First-principles data

compound & system & theory & Ti-N Wiberg bond order (bond to the leaving group) & Ti-F Wiberg bond order (forming bond) \\
\hline
first transition state in the aqueous cleavage of the Ti-N bond of Ti(OOH)(OH)2-NHTi(OH)3 (a cluster model of titanium nitride in peroxide) by F⁻ & 3 further explicit waters, etchant at 1 mol/L, a path on which the metal first binds the new group; at this point: Ti-F forms & ωB97M-V/SMD//B3LYP-D4 & 0.53 & 0.19 \\